Computed values

Q: What does DFT-PBEsol give for N5TiVZr3(010) [Imm2] (thickness t = 8.9 Å) (remark: not the ground state; doubtful)?
A: The electronic density of states near the Fermi level (within about 0.2 eV) is 0.483 states/eV per atom, the electron spin polarization in an energy window around EF is 2.24 % and the maximum spin magnetic moment on a single atom is 0.814 μB.

Task: estimate the DFT-HSE06 result for CuNi3SbSn2 [Cm].
Answer: electronic density of states near the Fermi level (within about 0.2 eV) 0.318 states/eV per atom

Task: estimate the DFT-PBEsol result for FeTi4Zn(110) [P4/mmm] (thickness t = 8.3 Å).
Answer: electronic density of states near the Fermi level (within about 0.2 eV) 1.075 states/eV per atom, electron spin polarization in an energy window around EF 18.77 % and maximum spin magnetic moment on a single atom 0.495 μB

Q: What does DFT-r2SCAN give for the (10-11) surface of Ag2Cu3 [R-3m] (7.0 Å film) (remark: doubtful)?
A: The electronic density of states near the Fermi level (within about 0.2 eV) is 0.293 states/eV per atom.

Q: What does DFT-HSE06 give for the (100) surface of Ag7Cu2 [P-1] (19.2 Å film) (remark: doubtful: a label or description may not fit the structure that was computed)?
A: The electronic density of states near the Fermi level (within about 0.2 eV) is 0.220 states/eV per atom.

Task: estimate the PBEsol+SOC result for CoGe3Pr(100) [I4mm] (thickness t = 4.2 Å) (remark: doubtful).
Answer: electronic density of states near the Fermi level (within about 0.2 eV) 1.815 states/eV per atom, maximum spin magnetic moment on a single atom 1.946 μB and magnitude of the largest atomic orbital magnetic moment 1.486 μB

Q: What does HISS give for a free-standing 2D crystal of SnTe8TiZr2 [P2/m] (1 monolayer)?
A: The electronic density of states near the Fermi level (within about 0.2 eV) is 0.185 states/eV per atom.

Q: What does DFT-PBEsol give for In2Pt3Sb(010) [Cmcm] (thickness t = 7.1 Å)?
A: The electronic density of states near the Fermi level (within about 0.2 eV) is 0.330 states/eV per atom.

Q: What does r2SCAN+D3(BJ)-ATM give for the (110) surface of Rb2TaF2Br4 [C2/m] (17.8 Å film)?
A: The electronic density of states near the Fermi level (within about 0.2 eV) is 0.515 states/eV per atom.

Q: What does r2SCAN+SOC give for Mo2NbW3(110) [P4/mmm] (thickness t = 8.9 Å)?
A: The electronic density of states near the Fermi level (within about 0.2 eV) is 0.617 states/eV per atom.

Q: What does AM05 give for AuGa3Sc2(11-20) [P3m1] (thickness t = 6.5 Å)?
A: The electronic density of states near the Fermi level (within about 0.2 eV) is 0.790 states/eV per atom.

Task: estimate the DFT-r2SCAN result for CHf2Sb(11-20) [R-3m] (thickness t = 6.8 Å).
Answer: electronic density of states near the Fermi level (within about 0.2 eV) 0.454 states/eV per atom